Simulation summary

When BaHfTi$_3$N$_5$ (space group Cmcm) is calculated with r²SCAN, the density is 6.73 g/cm³, the energy above competing phases is 83 meV/atom, the cohesive energy is 6.35 eV/atom and the states at Fermi level is 0.25 per eV per atom.

We ran HSE on Cr$_2$Si$_9$C$_9$P$_4$ (space group R3m) and found that its calculated band gap is 0.50 eV.

When Cs$_2$NaAl$_2$AsSe$_3$ (space group Pnma) is calculated with r2SCAN+rVV10, the net moment is 0.00 μB/atom.

We ran r²SCAN on AgCuAl$_2$S$_4$ (space group I$\bar{4}$) and found that its net moment is 0.00 μB/atom.

When Ir$_6$Zn (space group I4/mmm) is calculated with r²SCAN, the energy of formation is -0.04 eV/atom.

When SrCo$_2$Al$_9$ (space group P6/mmm) is calculated with r²SCAN, the shear modulus is 67 GPa and the Young's modulus is 162 GPa.

We ran r²SCAN on NaTaN2 (space group R3) and found that its bulk modulus is 49 GPa.

When a (11$\bar{2}$4)-oriented Ba$_2$GaTaO$_6$ surface (space group P6$_3$mc) is calculated with r²SCAN, the surface energy is 1.18 J/m2.

We ran r²SCAN on In4Sn3Ta3S20 (space group P1) and found that its shear modulus is 10 GPa and its Young's modulus is 26 GPa.

When NaTa$_{12}$Nb$_4$W$_5$Se$_2$ (space group P4/mmm) is calculated with r²SCAN, the volume is 17.7 Å³/atom.

When the (001) surface of orthorhombic Sr2Ge (space group Pnma) is calculated with r²SCAN, the ionization energy is 2.47 eV.

When Nb$_3$S$_4$ (space group P6$_3$/m) is calculated with r²SCAN, the volume is 19.5 Å³/atom.

When CdCl$_2$·H$_2$O (space group C2/m) is calculated with r2SCAN+rVV10, the volume is 16.7 Å³/atom.

We ran r²SCAN on Ba3Si2O7 (space group P63/mmc) and found that its density is 4.84 g/cm³, its energy above competing phases is 59 meV/atom and its cohesive energy is 6.14 eV/atom.

We ran r²SCAN on ScCoGe (space group I4/mmm) and found that its volume is 16.1 Å³/atom.

We ran the study of adsorption in BEEF-vdW (on RPBE's structures) on a (131)-oriented Ta$_6$C$_5$ surface (space group C2/m) and found that its spread of the adsorption energy of O over BEEF-vdW's ensemble is 0.42 eV.

We ran r2SCAN+U on NaNi$_2$Al$_2$Ge$_2$SbO$_{12}$ (space group C2) and found that its density is 4.51 g/cm³ and its energy above competing phases is 39 meV/atom.

We ran diffusion Monte Carlo on cohesion (with LDA's fixed nodes) on CaPb$_2$MgO$_6$ (space group R3) and found that its cohesive energy by diffusion Monte Carlo is 4.51 eV per atom.

When K$_2$MgAu$_9$ (space group Pmm2) is calculated with r²SCAN, the bulk modulus is 83 GPa.

We ran r²SCAN on rock-salt americium monotelluride and found that its largest atomic moment is 6.65 μB, its magnetisation is 1.20 T, its size of the spin polarisation at Fermi level is 97 % and its lead of parallel spins over the best other order is 43 meV per magnetic atom.

We ran HSEsol on Ba$_3$SbBO$_3$ (space group P6$_3$/mmc) and found that its calculated least direct gap is 2.34 eV, its calculated band gap with spin-orbit coupling is 2.19 eV, its density is 5.14 g/cm³ and its energy above competing phases is -44 meV/atom.

When KNa5Ba3O6 (space group P21/m) is calculated with r2SCAN+rVV10, the bulk modulus is 58 GPa.

When a (111)-oriented fluorite-type copper dialuminide surface (space group Fm$\bar{3}$m) is calculated with r²SCAN, the surface energy is 1.42 J/m2.

When the (101) surface of Li2ZnSiSe4 (space group I-42m) (against: water) is calculated with band alignment (HSE06, as a correction to r2SCAN+rVV10) (remark: about 1.2 eV less on a face of like energy), the limiting margin for splitting neutral water by HSE06 at the most stable face is 0.49 eV.